Calculated properties

the gas-phase dissociation GaCl(NMe2) → GaCl + NMe2
functional: CCSD(T)//ωB97X-D3(BJ)
remark: not checked against measurements
bond dissociation energy at 0 K: 0.90 eV

W-doped InGaZnO4 (R3m, 25% of In sites substituted, 3.1×10²¹ cm⁻³), periodically doped crystal, Ga and Zn segregated by layer, neutral dopants, cell held at the pristine r2SCAN size and shape, no spin-orbit interaction
functional: DFT-r2SCAN
remark: the same calculation in HSE06 missed its lab check; dopant states pin the Fermi level, so the carrier count is an estimate
rise of the absorption edge (undoped host with as many electrons in rigid bands): 0.921 eV
optical effective mass (undoped host with as many electrons in rigid bands): 0.375 m_e
unscreened plasma energy (undoped host with as many electrons in rigid bands): 1.54 eV

wurtzite-type ZnO containing Si at 4.17% of cation sites and charge-balancing cation vacancies at 4.17% of cation sites, zero external stress, random alloy modelled by one Zn44Si2O48 SQS
functional: DFT-r2SCAN
remark: not checked against measurements
electromechanical coupling kt²: 7.4 %

amorphous Al2O3 surface carrying 7.2 × 10¹⁴ OH/cm², band of the rock of CH3 bonded to Si (mixed with the antisymmetric Si-C stretch of CH3 bonded to Si; the lower in wavenumber of 2 such; 2 modes per cell) at the reacting site after the step O-H* + SiMe3(NMe2) → O-SiMe3* + HNMe2, cell covering 1.1 square nanometres
functional: DFT-PBEsol
remark: such values missed their lab check in r2SCAN+rVV10; one small patch, and a learned potential made the glass; the product may have lower forms
harmonic wavenumber (intensity-weighted mean): 729 cm-1

quartz (silicon dioxide) in P3221, No. 154, vacancy-germanium pair (VO–GeSi), charge +1, spin 1/2, about C1 symmetry, nucleus: Ge with 3 O at 1.75 Å, part of the defect and with the most spin
functional: PBEsol on HSE06 geometries
remark: this charge is never the stable one
quadrupole coupling eQVzz/h of ⁷³Ge: 13.2 MHz
net spin on the atom (in its Voronoi cell): 0.603 electrons

a free-standing (112) film of 16 cation layers cut from tetragonal (P42/nmc) ZrO2, indexed on a 3.6 × 3.6 × 5.2 Å cell, bare
functional: r2SCAN+rVV10
remark: not checked against measurements
mean cation Bader charge in cation layer 7 (counted from the surface, mean of both faces): 2.69 e
mean cation Bader charge in cation layer 8 (counted from the surface, mean of both faces): 2.69 e

Si0.5Ge0.5(100)-(2×1) with its dimer atoms each bearing one H, etch step Cl2(g) → Cl (on a further Ge) + Cl (on a further Si), with the surface's Ge-Si parted (the first reaction of Cl2 near the Ge-Si dimer bond of (*Si)2(*SiH)GeH), four-coordinate germanium site, initial bond distances 1.54 Å to hydrogen and 2.40, 2.41 and 2.44 Å to silicon, 1.22 nm² cell
functional: rev-vdW-DF2//r2SCAN+rVV10
remark: not checked against measurements; one random arrangement of the alloy
adsorption energy before reaction (negative if bound): -0.27 eV
reaction energy (from the separated reactants to the product): -3.00 eV

Si(001)-2×1 without spectator adsorbates, loss peak (mostly the Si-H stretch of SiH bonded to Ge and two Si) in the infrared difference spectrum (after less before, reacting groups only, field normal to the surface, 20 cm-1 line width) of the step H* + Cl* → HCl(g) (at the two atoms of one dimer (Si-H and Ge-Cl)), cell covering 2.4 square nanometres
functional: r2SCAN+rVV10
remark: not checked against measurements; this method's intensities are noisy on Si and Ge, and weak ones by twofold or more; the product may have lower forms
infrared intensity lost (per cell, as that of one line of the same height): 11 km/mol

amorphous InGaZnO4 of low density (5.24 g/cm³), Ga atom (bonded to 5 O; 3.89 Å from the defect) at an O vacancy (charge 0; the missing O was bonded to 2 In and 2 Zn; nearest metals In at 1.7 Å, Zn at 1.9 Å, In at 2.1 Å, Zn at 2.1 Å and Ga at 3.4 Å)
functional: DFT-r2SCAN
remark: not checked against measurements; a learned potential made the glass; with the core hole its sign may differ
initial-state Ga 1s binding-energy shift (relative to its element's mean in the defect-free film): -0.14 eV
initial-state Ga 1s binding-energy shift (relative to the same atom without the defect): -0.03 eV

the gas-phase dissociative electron attachment e⁻ + TiCp2Me → TiCp2 + CH3⁻
functional: PBE0-D3(BJ)//ωB97X-D3(BJ)
remark: not checked against measurements
thermochemical threshold energy at 0 K: 2.13 eV

gas-phase reaction V(NHtBu)4 → V(NH2)(NHtBu)3 + Me2C=CH2
functional: PBE0-D3(BJ)
magnitude of the transition state's imaginary frequency: 912 cm-1
C-H distance in the transition state (breaking bond): 1.724 Å
N-C distance in the transition state (breaking bond): 1.562 Å
N-H distance in the transition state (forming bond): 1.130 Å

Pca2₁ Hf0.5Zr0.5O2 with 6.25% Ti on the cation sites, ε = -2% (biaxial), (001) film, Hf15Zr15Ti2O64 SQS supercell, uniform P reversal along the tetragonal-mediated path
functional: r2SCAN+rVV10
volume per cation site (at the transition state): 32.37 Å³
theoretical band gap (at the transition state): 3.6 eV